Formula	System	Functional	Remark	Work function Φ of the uncoated substrate [eV]
bare Cu(111)	ordered monolayer of the phosphonic acid C6H7O3P (R-PO(OH)2 → RPO3* + H2, R = phenyl), 5.21 molecules per nm², 2 per cell	optB88-vdW on rev-vdW-DF2 geometries	not checked against measurements; noisy by about 0.05 eV	5.08